formula	symmetry	functional	result
SrSiTeO6	P-6c2	r²SCAN+D3(BJ)-ATM	conduction-band effective mass 0.56 m0
Sn₃WS₆Te₂	#156	PBEsol+SOC	average DOS within approximately ±0.4 eV of the Fermi level 0.226 states/eV per atom
InAgSSe	#9	r2SCAN meta-GGA	formation enthalpy -0.6 eV per atom
Lu2SbTe	C2/m	HISS	atomic volume 28 Å3/atom